Task: estimate the vdW-DF3-opt1 result for Rb2SiF2Cl4 [C2/m, monoclinic].
Answer: ΔHf -2.26 eV/atom

Q: What does DFT-HSE06 give for CaPd2As3P [Imm2, orthorhombic] (remark: doubtful: the cell and its end members may not have kept one structure)?
A: The alloy formation enthalpy from the I4/mmm parent compounds CaPd2P4 and CaPd2As4 is 12.93 meV atom⁻¹.